DFT results

## Sc$_8$Ru$_2$Ga (Imm2), (1 0 0) surface plane, terminated by Sc$_8$Ru$_2$Ga over Sc$_8$Ru$_2$Ga
DFT-r2SCAN results
surface energy: 1.36 J/m²

## BaGeTeO6 (P312), Ge on Te's site
r2SCAN with HSE06 band edges results
unpaired electrons (charge 0): 2
unpaired electrons (charge -1): 1
unpaired electrons (charge -2): 0.00

## In$_3$AsSe$_6$ (P$\bar{1}$), As antisite on the In site, most favourable growth environment for this defect, position 2i, (x, y, z) = (0.35, 0.64, 0.64)
r2SCAN+rVV10 with HSE06 band edges results
formation energy with Fermi level at valence band top (charge 0): 0.17 eV
formation energy with Fermi level at valence band top (charge -1): 1.91 eV
formation energy with Fermi level at valence band top (charge -2): 3.54 eV

## ordered CdTe$_{0.25}$Se$_{0.25}$S$_{0.5}$ (I$\bar{4}$2m), substitutional F on the Se site
r2SCAN+rVV10 with HSE06 band edges results
transition level above valence band (+1/-1): 1.29 eV
transition level below conduction band (+1/-1): 0.30 eV

## spinel CdRh$_2$O$_4$, (1 0 0) surface plane, terminated by half a plane of Cd over 2 O
DFT-r2SCAN results
calculated gap at face: 0.47 eV

## MgAlBO$_4$ (Pnma), (1 0 0) surface plane, terminated by Mg over 2 O
DFT-r2SCAN results
surface energy: 1.50 J/m²

## C$_{20}$H$_{14}$O$_2$ (P$\bar{1}$), H vacancy, 2i site at (0.46, 0.85, 0.29)
DFT-HSE06 results
transition level above valence band (+1/0): 1.01 eV
transition level below conduction band (+1/0): 2.57 eV
transition level above valence band (0/-1): 3.24 eV
transition level below conduction band (0/-1): 0.34 eV

## brucite (Mg(OH)$_2$), neutral H vacancy, in the hydrogen-rich limit
r2SCAN+rVV10 results
unrelaxed formation energy: 3.12 eV
change of net moment: 1 μB

## CsCl-type HfPd, (1 0 0) surface plane, terminated by half a plane of Pd over Hf
DFT-r2SCAN results
outer atoms move out from slab middle (Pd): -0.22 Å

## Nb$_2$Al$_{0.75}$Ga$_{0.25}$C (P6$_3$/mmc), random alloy
DFT-r2SCAN results
mixing energy: 2.5 meV/atom
interaction parameter: 0.053 eV per shared site
density: 6.73 g/cm³
volume above Vegard's law: 0.0 %

## Ni$_3$Sb$_4$O$_6$F$_6$ (I$\bar{4}$3m), (1 1 0) surface plane, terminated by half a plane of Ni$_2$F$_2$ over Sb
r2SCAN+U results
filled surface states above valence top: 0.13 eV
empty surface states below conduction bottom: 0.43 eV
tensile surface stress averaged over directions: 0.4 N/m

## bulk Janus 2H-MoSeS, S vacancy
DFT-HSE06 results
transition level above valence band (0/-1): 0.96 eV
transition level below conduction band (0/-1): 0.40 eV